First-principles data

Within optB88-vdW//r2SCAN+rVV10, the reaction Mo(cht)(CO)3 → Mo(cht)(CO)2* + CO* (Mo(cht)(CO)3 = tricarbonyl(cycloheptatriene)molybdenum) at a full inhibitor layer of acetylacetone (enol) (bound by Hacac → C5H7O2* + ½ H2; 3.3 per nm²), less one molecule per cell, on bare Mo(110) (1.54 nm² cell) (remark: not checked against measurements; a spectator ligand has slipped on or left its metal) is found to have a reaction energy with the products still adsorbed, referenced to the separated reactants of -0.92 eV.
the gas-phase reaction Ti(NMe2)3(OtBu) → Ti(NMe2)2(OtBu) + NMe2 was studied in a collision-limit estimate on CCSD(T)//PBE0-D3(BJ) (remark: not checked against measurements), where its upper-limit estimate of log10(k<sub>∞</sub> / s⁻¹) at T = 200 °C equals -17.3, its upper-limit estimate of log10(k<sub>∞</sub> / s⁻¹) at T = 300 °C equals -10.8 and its upper-limit estimate of log10(k<sub>∞</sub> / s⁻¹) at T = 400 °C equals -6.2.
the Zn + Y system (two neutral atoms in free space) (lowest-energy state found, with respect to the isolated atoms) was studied in scalar-relativistic r2SCAN (remark: not checked against measurements), where its pair interaction energy at an interatomic distance of 0.25 Å equals 11822.9 eV, its pair interaction energy at an interatomic distance of 0.3 Å equals 7594.6 eV, its pair interaction energy at an interatomic distance of 0.35 Å equals 5088.6 eV, its pair interaction energy at an interatomic distance of 0.4 Å equals 3552.8 eV, its pair interaction energy at an interatomic distance of 0.45 Å equals 2531.1 eV and its pair interaction energy at an interatomic distance of 0.5 Å equals 1851.6 eV.
Within a mean-field microkinetic model on optB88-vdW//rev-vdW-DF2 (worse than guessing on published processes), the Pt(CH<sub>2</sub>CHCH<sub>2</sub>)<sub>2</sub>/SiHCl<sub>3</sub>/H<sub>2</sub> thermal ALD process for PtSi on Si-terminated PtSi(011) (b < a < c) (doses: 10 Pa for 2 s then 100 Pa for 10 s then 100 Pa for 10 s, with 5 s purges) (remark: this model missed its lab check; growth from the precursor alone may be false; the model has no sink for the precursor's carbon, so any that stays limits growth; saturation is unsure, as dense layers rebuild the surface; no growth of PtSi, with solid C favoured; that may be false, as this functional puts deposition too far uphill; not yet steady) is found to have a net Pt deposition per ALD cycle at 200 °C of 0.00 atoms/nm² and a net Si deposition per ALD cycle at 200 °C of 0.00 atoms/nm².
The reaction Si-O + NH3 → Si-NH2 + H-O of one molecule with one Si-O bond in carbon-doped oxide (SiCOH) with one CH3 per Si (amorphous Si<sub>22</sub>C<sub>22</sub>O<sub>33</sub>H<sub>66</sub> model) (breaking one 1.65 Å bond picked so that both TS and product lie low in energy, where the target Si bonds to 3 O and 1 C and the outgoing O has 2 bonds to Si meeting at 128°) was studied in r2SCAN on r2SCAN+rVV10 geometries (remark: not checked against measurements; the glass is a bond-switching model), where its E(pre-reaction complex) − E(empty glass) − E(free molecule) equals -0.04 eV.
The H–vacancy complex (H<sub>i</sub>–V<sub>N</sub>) in β-Si<sub>3</sub>N<sub>4</sub> (charge -3, spin 1/2, on the N site with 3 Si at a mean 1.74 Å, about Cs symmetry, nucleus: Si with 1 H at 1.57 Å, 3 N at 1.96 to 2.06 Å and 2 Si at 2.38 Å, with the most spin) was studied in r2SCAN on HSE06 geometries (remark: the isotropic part lacks core polarization), where its ²⁹Si Fermi contact term equals -803 MHz and its silicon-29 dipolar hyperfine coupling constant (A∥ − A<sub>iso</sub>)/2 equals -8.39 MHz.
Within transition-state theory on rev-vdW-DF2//r2SCAN+rVV10, the reaction [C2H3O2]* + Ru(EtCp)2 → EtCp* + [C2H3O2]Ru(EtCp)* (Ru(EtCp)2 = bis(ethylcyclopentadienyl)ruthenium) at a full inhibitor layer of acetic acid (bound by AcOH → C2H3O2* + ½ H2; 6.8 per nm²) on clean Co(0001) (at a gas pressure of 10 Pa, in a 1.47 nm² simulation cell) (remark: not checked against measurements; a surface atom is drawn up, over an unknown barrier; from a constrained structure, not a true saddle; the final products' energy is unknown; with estimated vibrations) is found to have a log10 of the site-normalised net rate (s⁻¹) at 150 °C, parallel reactions not considered of -71.4, a log10 of the site-normalised net rate (s⁻¹) at 250 °C, parallel reactions not considered of -58.0 and a log10 of the site-normalised net rate (s⁻¹) at 350 °C, parallel reactions not considered of -48.9.
gaseous SrBr2 was studied in PBE0-D3(BJ), where its interatomic distance between the central strontium atom and the bromine atom of the ligand equals 2.753 angstrom, its IAO net atomic charge on the central strontium atom equals 1.82 e and its QTAIM charge on the central Sr equals 1.63 e.
Within PBEsol, Td-IrNbTe<sub>4</sub> (Pmn2<sub>1</sub>, No. 31) (relaxed using the r2SCAN functional, a the shortest axis and c the longest) (remark: without dispersion, so weakly bound layers or chains may lie too far apart) is found to have a Fermi velocity averaged over the Fermi surface of 2.44 ×10⁵ m/s.
the gas-phase ion-pair formation e⁻ + ReO3Me → ReO2Me⁺ + O⁻ + e⁻ was studied in CCSD(T)//ωB97X-D3(BJ) (remark: not checked against measurements), where its reaction threshold energy from thermochemistry at 0 K equals 14.10 eV.
the asymmetric 78° (1 -2 11)/(6 1 -11) bicrystal boundary in Ru<sub>2</sub>Al<sub>3</sub> (Os<sub>2</sub>Al<sub>3</sub> prototype) was studied in PBEsol (remark: not checked against measurements), where its grain boundary energy equals 1.5 J/m².
An O atom (neighbours Ga at 1.89 Å (which has 4 O), In at 2.14 Å (5 O), In at 2.26 Å (5 O), Zn at 2.28 Å (4 O); 2.5 Å from the defect) at an O vacancy holding one H (charge +1; as H on metal; the missing O was bonded to 2 In, 1 Ga and 1 Zn; nearest metals In at 2.1 Å, Zn at 2.2 Å, In at 2.2 Å, Ga at 2.4 Å and In at 3.6 Å) in amorphous In-Ga-Zn oxide (In:Ga:Zn = 10:1:1) was studied in r²SCAN (remark: such values missed their lab check; a learned potential made the glass), where its C_Q(¹⁷O) equals -3.11 MHz and its asymmetry parameter of the nuclear quadrupole interaction equals 0.53.
The reaction [C2H3O2]* + MoCl5 → Cl* + [C2H3O2]MoCl4* at a full inhibitor layer of acetic acid (bound by AcOH → C2H3O2* + ½ H2; 7.2 per nm²) on clean Pt(111) (at a gas pressure of 10 Pa, in a 1.67 nm² simulation cell) was studied in transition-state theory on optB88-vdW//r2SCAN+rVV10 (remark: not checked against measurements; a product has no bond to the surface, and might desorb; an unconfirmed saddle; each molecule is taken to wait as the bound ion; with estimated vibrations), where its log10 k<sub>r</sub> (reverse reaction, k<sub>r</sub> in s⁻¹) at 400 °C equals -7.5.
H diffusing interstitially in Si (path: the lowest for long-range travel, charge -1) was studied in r²SCAN (remark: this method missed its lab check), where its volume of migration, defined as +∂E<sub>m</sub>/∂p equals -1.0 Å³, its slope of migration energy vs. tensile biaxial strain in the (001) plane equals 8 meV/%, its lower limit over orientations of the slope of hopping barrier versus tensile strain, uniaxial loading along [110] equals -27 meV/% and its highest change in migration barrier per unit tensile strain over all orientations, uniaxial stress along [110] equals 34 meV/%.
Within ωB97X-D3(BJ), gaseous AlBr2I (name: dibromoiodoaluminium) is found to have an ω_1 (harmonic, 6 modes in ascending order) of 78 cm^-1, an ω_2 (harmonic, 6 modes in ascending order) of 86 cm^-1, an ω_3 (harmonic, 6 modes in ascending order) of 164 cm^-1, an ω_4 (harmonic, 6 modes in ascending order) of 215 cm^-1, an ω_5 (harmonic, 6 modes in ascending order) of 492 cm^-1 and an ω_6 (harmonic, 6 modes in ascending order) of 521 cm^-1.
Within TASK on r2SCAN geometries, 3C-SiC:Sb (F-43m, 1.56% of C sites, [Sb] = 7.6×10²⁰ cm⁻³) (neutral dopants in a periodic supercell, undoped r2SCAN lattice parameters, without SOC) (remark: not checked against measurements; the Fermi level is uncertain) is found to have an ε<sub>F</sub> − ε<sub>c</sub> of 0.379 eV.
gaseous V(NMe2) (name: (dimethylamido)vanadium) was studied in ωB97M-V//ωB97X-D3(BJ), where its weight of V-centered 4s orbitals in the vertical-ionization hole orbital equals 73 %, its weight of V-centered 3d orbitals in the vertical-ionization hole orbital equals 22 %, its weight of the vertical-ionisation hole orbital outside the span of the occupied free-atom shells equals 5 % and its r<sub>rms</sub> (ionized orbital, vertical ionization) equals 1.8 angstrom.
the second transition state for cleavage of the Si-N bond in the silicon nitride cluster model Si(NH<sub>2</sub>)<sub>2</sub>F-NHSiH<sub>3</sub> by aqueous HF<sub>2</sub>⁻ (1 further explicit water, etchant at 1 mol/L, associative path; at this point: 2 H transfers) was studied in ωB97M-V/SMD//B3LYP-D4, where its Si–N(leaving group) Wiberg bond index equals 0.72, its IAO net charge q(Si) of the central atom equals 1.84 e and its IAO charge on the leaving N equals -1.19 e.
Within HSE06, Sn on Hf's site next to a vacancy of O in monoclinic HfO2 (P21/c) (in its lowest form at each charge) (remark: the supercell may bias an open shell's anisotropy; not checked against measurements) is found to have a ΔE<sub>form</sub> at ε<sub>vol</sub> = -1.5% (hydrostatic), q = -1, E<sub>F</sub> at VBM of 107 meV, a ΔE<sub>form</sub> at ε<sub>vol</sub> = +1.5% (hydrostatic), q = -1, E<sub>F</sub> at VBM of -106 meV, a strain-induced shift in formation energy under -2% in-plane biaxial strain on (001), q = -1, E<sub>F</sub> = E<sub>VBM</sub> of 179 meV, a strain-induced shift in formation energy under +2% in-plane biaxial strain on (001), q = -1, E<sub>F</sub> = E<sub>VBM</sub> of -235 meV, a change in defect formation energy at -1% strain under uniaxial stress along [100], charge state -1, Fermi level at the VBM of 55 meV and a change in defect formation energy at +1% strain under uniaxial stress along [100], charge state -1, Fermi level at the VBM of -62 meV.
Within optB88-vdW//rev-vdW-DF2, SiH<sub>3</sub>SiH adsorbed on the Si-terminated TiSi(210) surface (b < c < a) (remark: the same calculation in rev-vdW-DF2 missed its lab check) is found to have an energy of formation from SiH<sub>4</sub>(g) and H<sub>2</sub>(g) of -1.05 eV.
Within rev-vdW-DF2, Ir(acac)2 adsorbed on Ir(111) (acac: acetylacetonate) (remark: this method missed its lab check) is found to have a formation energy ΔE<sub>f</sub> with respect to solid iridium and gaseous CH<sub>4</sub>, H<sub>2</sub>O and H<sub>2</sub> of 9.86 eV.
An O atom (neighbours Ga at 1.86 Å (which has 3 O), Zn at 1.87 Å (4 O), In at 2.06 Å (6 O); 2.84 Å from the defect) at an O vacancy (charge 0; the missing O was bonded to 1 In, 1 Ga and 1 Zn; nearest metals Ga at 1.4 Å, Zn at 1.8 Å, In at 2.2 Å, Zn at 3.0 Å and In at 3.5 Å) in low-density amorphous InGaZnO<sub>4</sub> (5.24 g/cm³) was studied in r2SCAN with half a core hole (remark: such values missed their lab check; a learned potential made the glass), where its O K-edge absorption onset shift relative to the same atom without the defect equals -0.51 eV and its E<sub>centroid</sub>(with defect) − E<sub>centroid</sub>(without defect) for the same atom's O K-edge absorption equals -0.12 eV.
Ir<sub>7</sub>La<sub>2</sub> (R-3m, No. 166) (r²SCAN geometry) was studied in r2SCAN + SOC + Boltzmann transport with a constant relaxation time (remark: the same calculation in r2SCAN missed its lab check on Hall coefficients for a constant mean free path), where its ordinary Hall coefficient R<sub>0</sub> at 295 K in a weak field parallel to a (negative for electron-like carriers) equals 5.30 ×10⁻¹⁰ m³/C, its ordinary Hall coefficient R<sub>0</sub> in the low-field limit (T = 295 K, H ∥ c, negative for electrons) equals 0.558 ×10⁻¹⁰ m³/C and its low-field ordinary Hall constant at 295 K, averaged over field directions (positive if hole-like) equals 3.72 ×10⁻¹⁰ m³/C.
Within HSE06 on r2SCAN geometries, a Zn atom (bonded to 4 O; 2.92 Å from the defect) at interstitial H (charge -1; as H on metal; nearest metals In at 1.8 Å, Ga at 2.7 Å, Ga at 2.7 Å, Zn at 2.8 Å and Zn at 2.9 Å) in amorphous In-Ga-Zn oxide (In:Ga:Zn = 1:3:2) (remark: such values missed their lab check; a learned potential made the glass; usually not the lowest form at this charge) is found to have a C_Q(⁶⁷Zn) of 20.4 MHz.